formula & space group & experiment & functional & result \\
\hline
GeTeSe & C2/c, no. 15 & GeTeSe (β): density = 5.2 g/cm³ (after shock compression) & r2SCAN+rVV10 & density 5.05 g/cm³; energy above competing phases 13 meV/atom; cohesive energy 3.25 eV/atom \\
TiMg2O3 & Immm, no. 71 & - & r2SCAN+U & density 4.03 g/cm³; energy above competing phases 103 meV/atom \\